Calculated properties

| Crystal | System | Functional | Remark | Net s spin on the atom (in its PAW sphere) [electrons] | Net p spin on the atom (in its PAW sphere) [electrons] | Net d spin on the atom (in its PAW sphere) [electrons] |
|---|---|---|---|---|---|---|
| melt-quenched amorphous InGaZnO4 (quench rate 3 K/ps) | Zn atom (neighbours O at 1.95, 2.01, 2.06, 2.09 and 2.13 Å; nearest metal Ga at 2.97 Å; 4.4 Å from the defect) at interstitial H (charge 0; as H on metal; nearest metals Zn at 1.7 Å, Ga at 2.1 Å, Zn at 2.8 Å, Ga at 3.2 Å and In at 3.4 Å) | LAK on r2SCAN geometries | a learned potential made the glass; this form is never the stable one in HSE06 | 0.000 | 0.001 | 0.008 |